Computed values

When the reaction N2H4* + Cl* → NH2NH* + HCl* on the Mo(110) surface is calculated with RPBE//rev-vdW-DF2 (remark: not checked against measurements), the energy change of the surface reaction, each species adsorbed on its own is 1.15 eV. When the reaction star-C4* → CCC* + C* on Ni/Si-terminated NiSi(111) (star-C4: three bare carbon atoms around a fourth) is calculated with optB88-vdW//rev-vdW-DF2 (remark: not checked against measurements; the surface itself rearranges), the energy change of the surface reaction, each species adsorbed on its own is -0.86 eV. We ran r²SCAN+rVV10//rev-vdW-DF2 on the reaction Ru(CH2CHCH2)(CH2CHCH)* → Ru(CH2CHCH2)* + CH2CHCH* on Ru(0001) (remark: this method puts whole depositions too far uphill) and found that its energy change of the surface reaction, each species adsorbed on its own is 0.10 eV. We ran rev-vdW-DF2//r²SCAN+rVV10 on the etch step *WF2 + *F → WF3(g) (the W is an adatom, and takes F from the terrace) on W(110) with 3.5 F/nm² on the terrace (cell area 1.13 nm²) (remark: not checked against measurements; the open-shell product is less sure) and found that its energy of reaction with the products at infinite separation is 5.50 eV, its energy change on desorption of the gaseous product is 4.60 eV and its negative of the adsorption energy of the gaseous product in its most stable adsorbed form found is 5.40 eV. We ran RPBE//rev-vdW-DF2 on the H-transfer step from adsorbed CH3CHCH2 to the Cu(111) surface, CH3CHCH2* → CH3CHCH* + H* (remark: not checked against measurements) and found that its energy change of the surface reaction, each species adsorbed on its own is 0.65 eV. We ran RPBE//rev-vdW-DF2 on CO(a) → C(a) + O(a) over the Al/Ni-terminated NiAl(110) facet (remark: not checked against measurements) and found that its energy change of the surface reaction, each species adsorbed on its own is 0.26 eV. We ran r²SCAN+rVV10 on the reaction Ru(tmm)(CO)3 → Ru(tmm)(CO)2* + CO (Ru(tmm)(CO)3 = tricarbonyl(trimethylenemethane)ruthenium) at a full inhibitor layer of benzotriazole (bound by benzotriazole + OH* → C6H4N3* + H2O; 2.1 per nm²) on non-crystalline SiO2 with 4.1 surface OH groups per square nanometer (supercell area of 1.45 nm²) (remark: not checked against measurements; one patch of a glass that a learned potential made; the slab has a lower form) and found that its reaction energy from the separated reactants to the adsorbed products is 1.01 eV and its reaction energy from the separated reactants to the separated products is 1.23 eV. When the reaction HfCl4 → HfCl3* + Cl* at a full inhibitor layer of butylamine (bound by BuNH2 + OH* → C4H10N* + H2O; 4.2 per nm²) on non-crystalline HfO2 with 6.7 surface OH groups per square nanometer (supercell area of 1.19 nm²) is calculated with HSE06-D3(BJ)//r²SCAN+rVV10 (remark: not checked against measurements; one patch of a glass that a learned potential made; other bonds change too), the reaction energy from the separated reactants to the adsorbed products is -2.33 eV.